RhAl6Ge2 in P-62m, (10-10) surface, 11.6 Å film
functional: hybrid DFT (HSE06)
theoretical E_g: 0.00 eV